## cubic PtAl$_{2}$ (Fm$\bar{3}$m, cubic), CaF2-type, under uniaxial tensile stress along [111]
DFT-PBEsol results
remark: past the first instability in r2SCAN
true stress σ at a tensile strain of 32.5%: 17.3 GPa
true stress σ at a tensile strain of 35%: 17.0 GPa
true stress σ at a tensile strain of 37.5%: 15.6 GPa

## amorphous InGaZnO4, O atom (bonded to 2 In, 1 Ga and 1 Zn; 2.85 Å from the defect) at an O vacancy holding two H (charge 0; as two H on metals; the missing O was bonded to 2 In and 1 Zn; nearest metals In at 2.0 Å, In at 2.4 Å, Zn at 3.2 Å, Ga at 3.3 Å and Ga at 3.6 Å)
HSE06 on r2SCAN geometries results
remark: such values missed their lab check; a learned potential made the glass
¹⁷O quadrupolar coupling constant C_Q: -2.40 MHz

## cubic Cu (Fm$\bar{3}$m, cubic), Cu vacancy (Va$_{Cu}$)
DFT-r2SCAN results
remark: not checked against measurements
volume of migration: 1.8 Å^3
Vineyard attempt frequency: 6.3 THz
magnitude of the unstable-mode frequency at the saddle point: 2.9 THz

## cubic Al$_{3}$Li (Pm$\bar{3}$m, cubic), interstitial Li (Li$_{i}$)
DFT-PBEsol results
remark: the same calculation in r2SCAN missed its lab check on diffusion in compounds
migration barrier E$_{m}$: 0.24 eV
Q (formation plus migration), stoichiometric crystal at 300 °C: 2.19 eV

## *CH$_{3}$NHC → *CH$_{3}$NC + *H over Ru(0001)
RPBE//rev-vdW-DF2 results
remark: not checked against measurements
reaction energy E$_{rxn}$, non-interacting separate adsorbates: 0.15 eV

## ligand exchange [Co(H$_{2}$O)$_{6}$]²⁺ + C$_{2}$H$_{4}$NO$_{2}$⁻ ⇄ [Co(C$_{2}$H$_{4}$NO$_{2}$)(H$_{2}$O)$_{4}$]⁺ + 2 H$_{2}$O in aqueous medium, ligand, in any protonation state: acetohydroxamate
LC-ωPBE-D3(BJ)/SMD//B3LYP-D4 with no outer waters results
remark: the same calculation in ωB97M-V/SMD missed its lab check; the method's mean absolute error on like measurements is 8.8 log units
log10 of the complex formation constant at 25 °C: 16.8

## tetragonal LuCu$_{4}$Al$_{8}$ (I4/mmm, tetragonal), r2SCAN lattice parameters and atomic positions
HSE06 + Boltzmann transport with a constant mean free path results
remark: the same calculation in r2SCAN missed its lab check; a component's sign depends on the scattering that is assumed
ordinary Hall coefficient for B ∥ a and ω$_{cτ}$ ≪ 1 at 295 K (R$_{H}$ < 0 for electrons): 2.77 ×10⁻¹⁰ m³/C
ordinary weak-field Hall coefficient at 295 K with the field along the c axis (negative for electron-like carriers): -1.09 ×10⁻¹⁰ m³/C
directional mean of the ordinary Hall coefficient for ω$_{cτ}$ ≪ 1 at 295 K (R$_{H}$ < 0 for electrons): 1.48 ×10⁻¹⁰ m³/C

## GaN(0001) with 75% of the surface Ga atoms terminated by NH$_{2}$ and 25% by NH$_{3}$, after replacement of 8.6 NH$_{2}$/nm² with F, 1.05 nm² surface cell
r2SCAN+rVV10 results
remark: the polar slab has an unscreened field
initial mean Bader charge of surface Ga later bonded to 1 added F: 1.68 e
mean Bader charge of surface Ga bonded to 1 added F, after modification: 1.78 e
mean Ga–N back-bond length before modification, for back bonds that stay intact, surface Ga bonded to 1 of the added F: 1.949 Å
average backbond length to N after the modification for surface Ga bound to 1 of the added F (intact backbonds only): 1.939 Å

## SiO(ads) → O(ads) + Si(ads) on δ-Ni$_{2}$Si(100) (Ni-terminated, cell axes b < a < c)
harmonic transition-state theory on RPBE//rev-vdW-DF2 results
log10 of the rate constant of the forward reaction in s⁻¹ at 200 °C: 5.7
log10 of the rate constant of the forward reaction in s⁻¹ at 300 °C: 7.0
log10 of the rate constant of the forward reaction in s⁻¹ at 400 °C: 7.9
log10 of the reactive sticking coefficient at 300 °C: 0.0

## dimerized Si(100)-(2×1) surface saturated with one H atom per dimer atom, reaction Si-H* + MoO2Cl2 → Si-Cl* + MoHO2Cl at a full inhibitor layer of butylphosphonic acid (bound by BuPO3H2 + H* → PC4H10O3* + H2; 5.1 per nm²), less one molecule per cell,, A = 1.18 nm², P = 10 Pa
transition-state theory on optB88-vdW//r2SCAN+rVV10 results
remark: not checked against measurements; from a constrained structure, not a true saddle; with estimated vibrations
lg(r$_{net}$ / s⁻¹) per site, competing pathways excluded, T = 250 °C: -7.4
lg(r$_{net}$ / s⁻¹) per site, competing pathways excluded, T = 400 °C: -5.8
lg(r$_{net}$ / s⁻¹) per site, competing pathways excluded, T = 550 °C: -4.8

## 3C-SiC (F$\bar{4}$3m, cubic), Se atom occupying a C lattice site (Se$_{C}$), charge state +1, 1 unpaired electron
PBEsol (partly with r2SCAN force constants) + T-matrix results
remark: not checked against measurements; the defect's scattering is probably a little low; a weak resonance can come from the cell's size; leaves out scattering by the defect's spin or reorientation
phonon frequency at the scattering resonance: 4.8 THz

## Ge on Sn's site beside a vacancy of S in free-standing monolayer 1T-SnS2
r2SCAN+rVV10 results
remark: a lower bound, as the guest's own compounds aren't counted; not checked against measurements
neutral-state formation energy, Sn-rich, relative to Ge in the cubic diamond structure (Fd-3m): 1.93 eV
neutral-state formation energy, S-rich, relative to Ge in the cubic diamond structure (Fd-3m): 1.24 eV

## reaction IrF6(g) + 3 H2O(g) → Ir(s) + 3/2 O2(g) + 6 HF(g)
r2SCAN+rVV10//rev-vdW-DF2 results
remark: this method missed its lab check, putting depositions too far uphill
ΔE$_{elec}$ of reaction: 1.55 eV
Gibbs free energy change at 200 °C for gaseous reactants and products each at 1 bar: -0.97 eV
Gibbs free energy change at 300 °C for gaseous reactants and products each at 1 bar: -1.45 eV
Gibbs free energy change at 400 °C for gaseous reactants and products each at 1 bar: -1.93 eV

## gaseous GeF2Cl2, name: dichlorodifluorogermane
binary-encounter-Bethe (BEB) theory on Hartree-Fock orbitals with an ωB97M-V threshold results
remark: not checked against measurements
electron-impact ionization rate constant (Maxwellian EEDF, T$_{e}$ = 2 eV): 5.8e-17 m³/s
electron-impact ionization rate constant (Maxwellian EEDF, T$_{e}$ = 3 eV): 7.8e-16 m³/s
electron-impact ionization rate constant (Maxwellian EEDF, T$_{e}$ = 5 eV): 7.4e-15 m³/s
electron-impact ionization rate constant (Maxwellian EEDF, T$_{e}$ = 10 eV): 5.1e-14 m³/s

## an isolated pair of neutral Al and Au atoms, lowest electronic state found, head-on collision, by centre-of-mass energy
scalar-relativistic ωB97M-V results
remark: not checked against measurements
distance of closest approach r$_{0}$ at E = 1000 eV: 0.568 Å
distance of closest approach r$_{0}$ at E = 3000 eV: 0.3952 Å

## single Ga atom on freestanding 1T-HfS$_{2}$ monolayer with two S vacancies at nearest sites on opposite faces
RPBE on r2SCAN+rVV10 geometries results
remark: the same calculation in r2SCAN+rVV10 missed its lab check
E$_{ads}$ at the most favorable site, referenced to the isolated atom, positive for binding: 1.83 eV
energy relative to an adatom on the pristine sheet at its deepest site: 0.00 eV

## amorphous multicomponent oxide with In, Ga and Zn cations in a mole ratio of 5:1:3, O atom (bonded to 2 In and 2 Zn; 3.08 Å from the defect) at an O vacancy holding one H (charge +1; as H on metal; the missing O was bonded to 2 In, 1 Ga and 1 Zn; nearest metals Ga at 2.0 Å, In at 2.3 Å, In at 2.5 Å, Zn at 2.5 Å and In at 3.4 Å)
HSE06 on r2SCAN geometries results
remark: such values missed their lab check; a learned potential made the glass
¹⁷O quadrupolar coupling constant C_Q: 2.50 MHz

## InP:Si (F-43m, N_Si = 6.1×10²⁰ cm⁻³, 3.12% of In sites), periodically arranged neutral impurities, cell dimensions from r2SCAN+rVV10 for the undoped crystal, no spin-orbit interaction
HSE06 on r2SCAN geometries results
remark: not checked against measurements
doped-to-undoped band velocity ratio at the Fermi surface, corrected for supercell band folding: 0.95
spectral weight retained by the unfolded band at E$_{F}$: 91 %
silicon admixture in the band at the Fermi energy: 3.2 %
pre-doping band weight on the replaced atom at E$_{F}$: 1.8 %

## α-cristobalite SiO2(101) with 4.9 Si-H per nm², etch step (*O)3SiH + HF(g) + HF(g) → (*O)2SiHF + *OH + HF(g) (HF breaking the Si-O back bond, with a second HF as the proton's relay), 1.63 nm² cell
HSE06-D3(BJ)//r2SCAN+rVV10 results
lowest unoccupied orbital energy ε$_{LUMO}$ of the slab relative to E$_{vac}$ (post-step, any volatile product removed): -0.65 eV

## the reaction RhCl(CO)* → Rh(CO)* + Cl* on Si-terminated MnP-type RhSi(011) (axes b < a < c)
harmonic transition-state theory on r2SCAN+rVV10//rev-vdW-DF2 results
remark: the same calculation in rev-vdW-DF2 missed its lab check on barriers
log10 of the rate constant of the forward reaction in s⁻¹ at 200 °C: 8.2
log10 of the rate constant of the forward reaction in s⁻¹ at 300 °C: 9.0
log10 of the rate constant of the forward reaction in s⁻¹ at 400 °C: 9.6
log10(k$_{rev}$/s⁻¹) at 300 °C, per site at unit coverages: 7.1

## conversion of adsorbed Al(C$_{2}$H$_{5}$)$_{3}$ and adsorbed TaCl$_{5}$ into adsorbed Al(C$_{2}$H$_{5}$)$_{3}$Cl and adsorbed TaCl$_{4}$ on Al-terminated Al$_{3}$Ta(110)
harmonic transition-state theory on r2SCAN+rVV10//rev-vdW-DF2 results
remark: the same calculation in rev-vdW-DF2 missed its lab check on barriers; the program warned about an electronic state; close to its periodic image, so may depend on the cell's size; a lower path, on which other bonds change too, may exist; a much lower path may exist; no saddle was found on the path; further bonds break past the saddle
log10 of the forward reaction rate per site in s⁻¹ at unit coverages and 200 °C: -6.9
log10 of the forward reaction rate per site in s⁻¹ at unit coverages and 300 °C: -3.4
log10 of the forward reaction rate per site in s⁻¹ at unit coverages and 400 °C: -0.8
log10(k$_{rev}$/s⁻¹) at 300 °C, per site at unit coverages: -8.8

## polar orthorhombic Pca2₁ Hf$_{0.5}$Zr$_{0.5}$O$_{2}$ with La on an Hf site paired with a vacant O site at the 180° domain wall on (100), with the tetragonal pattern reversed and the polar layers in register, cations ordered in planes that alternate along c, charge +1, defect at (0, 0, 0) and (0.25, -0.25, 0.25) of the non-polar parent's cell, 3-fold O site, one defect per 51 Å² of wall, wall moving with oxygen crossing the cation plane
r2SCAN+rVV10 results
remark: not checked against measurements
E$_{b}$ of the pristine domain wall (same wall area): 0.112 eV

## gaseous MoCl3(NEt2)⁺, doublet, cation of: trichloro(diethylamido)molybdenum
ωB97X-D3(BJ) results
Hirshfeld charge of the molybdenum atom: 0.75 e
least positive Hirshfeld partial charge among the chlorine atoms: -0.05 e
Hirshfeld charge of the most positive chlorine atom: -0.02 e
Hirshfeld fragment charge q(NEt2): 0.36 e
Hirshfeld spin density on Mo: 0.83
minimum Hirshfeld spin population on any Cl atom: 0.05

## gas-phase dissociative ionization e⁻ + NMe2Pr → CH3NCH2CH2CH3⁺ (rearranged) + CH3 + 2 e⁻, parent molecule: N,N-dimethylpropylamine
ωB97M-V//ωB97X-D3(BJ) results
minimum energy thermochemically required for the reaction at 0 K: 8.34 eV